When a surface Zr atom (bonded to 6 O, and to Cl of the adsorbate; 1.1 Å below the adsorbate-free surface's top heavy atom; one of 2 alike) beside intact adsorbed SiHCl3 on pristine (-111) facet of m-ZrO2 (coverage = 0.75/nm2) is calculated with r2SCAN ΔSCF on r2SCAN+rVV10 geometries (remark: its lab check passed, but had no case like this; at best metastable, as a reacted form is lower; less sure for a transition metal in a compound), the Zr 3d5/2 binding energy shift relative to the substrate peak is 0.11 eV, the initial-state part of BE(Zr 3d5/2) − BE(substrate Zr 3d5/2) is 0.06 eV and the Zr 3d5/2 core-level shift from the substrate line (final-state part only) is 0.05 eV. When CHNCH* → CHNC* + H* on Pt(111) is calculated with RPBE//rev-vdW-DF2, the activation energy (Ea) relative to the adsorbed reactant state is 0.99 eV. When a Zn atom (neighbours O at 1.96, 2.00 and 2.02 Å; H at 1.65 Å; nearest metal Zn at 2.93 Å; 1.65 Å from the defect) at interstitial H (charge -1; as H on metal; nearest metals Zn at 1.7 Å, Zn at 1.7 Å, Zn at 3.2 Å, Ga at 3.3 Å and Ga at 3.3 Å) in amorphous Ga-Zn oxide (Ga:Zn = 1:1) is calculated with DFT (r2SCAN) (remark: such values missed their lab check; a learned potential made the glass; usually not the lowest form at this charge), the C_Q(⁶⁷Zn) is 15.3 MHz and the asymmetry parameter of the nuclear quadrupole interaction is 0.49. When N2 adsorbed on Rh(111) precovered with 1.9 acac per nm² (1.57 nm² cell, acac: acetylacetonate) is calculated with r2SCAN+rVV10//rev-vdW-DF2 (remark: the same calculation in rev-vdW-DF2 missed its lab check on clean surfaces; the slab's lower magnetic state isn't used; the clean surface's cell may differ in width), the change in E_ads with respect to the pristine surface (positive = less strongly bound) is -0.05 eV. When a single Fe adatom on monolayer MoTe2 is calculated with r2SCAN+rVV10, the d_min(adatom–Te) at the saddle point of the lowest-energy hopping path is 2.64 Å, the transition-state height above the clean surface's topmost atom, for the lowest-barrier hop is 1.90 Å, the Bader charge at the saddle point of the lowest-barrier hop is 0.29 e and the Hirshfeld spin moment (absolute value) of the diffusing adatom at the top of the lowest hopping barrier is 3.50 μ_B. When adsorbed Al(CH3)3Br on the Al-terminated ZrAl3(110) slab in the D0₂₃ structure is calculated with optB88-vdW//rev-vdW-DF2 (remark: the same calculation in rev-vdW-DF2 missed its lab check), the formation energy ΔEf with respect to solid aluminum and gaseous HBr, CH4 and H2 is -0.76 eV. When a single Pt adatom on Au(111) with both in-plane lattice constants reduced by 1.5% is calculated with r2SCAN+rVV10 (remark: this method missed its lab check on metal adatoms), the adsorption energy relative to the free atom (negative = bound) is -4.083 eV. We ran DFT (r2SCAN) on monoclinic (P21/c) Hf0.5Zr0.5O2 with Sr on 3.12% of the cation sites and Ta on 6.25% of the cation sites (stress-free, one quasi-random Zr15Hf14Ta2SrO64 cell) and found that its one third of the trace of the static dielectric tensor at fixed strain is 19.7, its smallest principal value of εr^S (static) is 15.9, its intermediate principal component of the static permittivity tensor (clamped) is 20.7 and its largest principal static relative permittivity ε^S is 22.5. We ran r2SCAN+rVV10//rev-vdW-DF2 on the reaction Ni(EtCp)2(g) + 5 CH3CH2OH(g) → Ni(s) + 5 CH3CHO(g) + 7 C2H4(g) (remark: this method missed its lab check, putting depositions too far uphill) and found that its electronic reaction energy ΔEr is 6.83 eV, its ΔG at 200 °C with each gas at 1 bar is 1.21 eV, its ΔG at 300 °C with each gas at 1 bar is 0.22 eV and its ΔG at 400 °C with each gas at 1 bar is -0.77 eV. When ZrO2 in the tetragonal P42/nmc structure with 1.56% N and 1.56% H on the anion sublattice (Zr32O62NH cell at its equilibrium lattice parameters) is calculated with r2SCAN+rVV10 (remark: not checked against measurements), the K_VRH is 193 GPa and the Hill shear modulus, GH is 77 GPa. When the bound F–vacancy pair, with the vacancy on the B site, in NbB2 (P6/mmm, #191) is calculated with PBEsol on rescaled r2SCAN geometries (remark: not checked against measurements; the real crystal is probably full of vacancies, unlike this ideal one), the log10 of the vacancy concentration per host atom required to trap 50% of the F at 100 °C is -31.5, the log10 of the vacancy concentration per host atom required to trap 50% of the F at 400 °C is -17.9 and the log10 of the vacancy concentration per host atom required to trap 50% of the F at 800 °C is -11.6. We ran DFT (r2SCAN) on interstitial O near the interface of Al2O3 on 4H-SiC(0001) (0.5 Å into the amorphous Al2O3 from interface 2, the C face, (000-1), of 4H-SiC against Al2O3, bonded to 3 Al at charge 0, bonded to 4 Al at charge -2, Fermi level at the VBM of 4H-SiC, against O2 molecules) (remark: one site in one model; includes a wider rearrangement of the stack; the defect moves or rebonds away from this site; not converged with the cell's size; not checked against measurements) and found that its E_f (q = 0) is -2.25 eV.